Calculated properties

[PET-OMat-S (machine-learned potential)] (110) Pb₂CdSeTe₂ surface [C2/m], 8.3 Å film: surface energy = 0.1 J/m²
[SevenNet-0 (machine-learned potential)] (100) Ni₅Ga₂Si surface [I4/mmm], 7.3 Å film: surface energy = 1.3 J/m²
[r²SCAN+SOC] (11-20) Hf₄InC₂Sb surface [P-6m2], 8.3 Å film (remark: doubtful: it includes the strain energy of another functional's geometry): surface energy = 2.0 J/m²
[MS0] (100) W₂Al₅ surface [P4/mbm], 18.2 Å film (remark: doubtful: it includes the strain energy of another functional's geometry): surface energy = 2.2 J/m²
[r²SCAN] TiNbMnRu [F-43m], (110) surface, 8.6 Å film (remark: doubtful: a missing or small moment may come from starting with too little spin, or none): surface energy = 2.9 J/m²
[LDA] In3Sn [Pm-3m], (111) surface, 5.4 Å film (remark: doubtful: it includes the strain energy of another functional's geometry): surface energy = 0.5 J/m²
[MS-PBEl] CaPtGa [P-6m2], (11-20) surface, 4.3 Å film (remark: doubtful: it includes the strain energy of another functional's geometry): surface energy = 0.9 J/m²
[HSE] (100) potassium tetrahydroborate surface [P4₂/nmc], 4.6 Å film: surface energy = 0.2 J/m²
[GGA-PBEsol] (010) CaBiS₂Br surface [C2/m], 8.0 Å film: surface energy = 0.4 J/m²
[HISS] (11-20) SrMg₂As₂ surface [P-3m1], 8.8 Å film (remark: doubtful: it includes the strain energy of another functional's geometry): surface energy = 0.9 J/m²
[r²SCAN] FeCo5Pd2 [P3m1], (11-20) surface, 3.8 Å film: surface energy = 2.1 J/m²
[HSE] Co2NiAl [I-4m2], (100) surface, 5.4 Å film (remark: doubtful: it includes the strain energy of another functional's geometry): surface energy = 1.7 J/m²
[r²SCAN+SOC] (11-20) LaPt₄CuGa₂ surface [R-3m], 10.6 Å film (remark: doubtful: it includes the strain energy of another functional's geometry): surface energy = 1.4 J/m²
[EAM (force field)] (001) TaPd₃ surface [Pmmn], 4.8 Å film: surface energy = 1.3 J/m²
[r²SCAN+SOC] (10-10) BaSr surface [P-3m1], 7.4 Å film: surface energy = 0.3 J/m²
[PET-MAD-S 1.6 (machine-learned potential)] (010) MgBe₂Se₃ surface [Cc], 5.8 Å film: surface energy = 0.6 J/m²
[r²SCAN] WRh3 [P63/mmc], (10-11) surface, 12.7 Å film: surface energy = 3.1 J/m²
[r²SCAN+rVV10+SOC] (100) GaAlAsSb surface [Pmm2], 14.6 Å film (remark: doubtful: it includes the strain energy of another functional's geometry): surface energy = 0.8 J/m²
[GGA-PBEsol] (010) CaY₂Te₃ surface [Immm], 6.1 Å film: surface energy = 0.4 J/m²
[GGA-PBEsol] (11-20) Ni₃GeSi surface [P-6m2], 7.6 Å film: surface energy = 1.8 J/m²
[GGA-PBEsol] (110) Pd₄NiIn₅ surface [P4/mmm], 6.8 Å film: surface energy = 1.0 J/m²
[GGA-PBEsol] Nb2Rh3Zn [P4/mmm], (110) surface, 4.1 Å film: surface energy = 2.3 J/m²
[HSE] (100) Mg₃S₂Se surface [Immm], 9.3 Å film: surface energy = 0.9 J/m²
[r²SCAN+SOC] (110) LaYPdCu surface [F-43m], 10.0 Å film (remark: doubtful: it includes the strain energy of another functional's geometry): surface energy = 0.8 J/m²
[LDA] (001) LuMoO₄Cl surface [P-1], 13.0 Å film (remark: doubtful: it includes the strain energy of another functional's geometry): surface energy = 0.6 J/m²
[LDA] Au2ZnGa2 [P-3m1], (0001) surface, 15.8 Å film (remark: doubtful: it includes the strain energy of another functional's geometry): surface energy = 0.9 J/m²
[r²SCAN] (110) L21 TiRu₂Ge surface, 10.6 Å film: surface energy = 2.4 J/m²
[HSE] Li2ZrO3 [Cmmm], (100) surface, 10.5 Å film: surface energy = 1.0 J/m²
[GGA-PBEsol] (100) HfCo₂Al₅ surface [I4/mmm], 3.9 Å film: surface energy = 2.2 J/m²
[MS-B86bl] (110) Heusler ScAu₂Al surface, 11.5 Å film (remark: doubtful: it includes the strain energy of another functional's geometry): surface energy = 1.2 J/m²
[optB88-vdW] (100) YRu₂GeSi surface [I4mm], 4.2 Å film (remark: doubtful: it includes the strain energy of another functional's geometry): surface energy = 2.1 J/m²
[PBEsol+D3(BJ)] SrGe2 [R-3m], (11-20) surface, 4.1 Å film (remark: doubtful: it includes the strain energy of another functional's geometry): surface energy = 1.0 J/m²